Calculated properties

Formula	Symmetry	System	Method	Distance between the Ga-Sb neighbours that the load stretches most (at 38.5% shear strain) [Å]
GaSb	F4̄3m, no. 216	fully relaxed (110)[11̄0] shear deformation	r2SCAN meta-GGA	2.709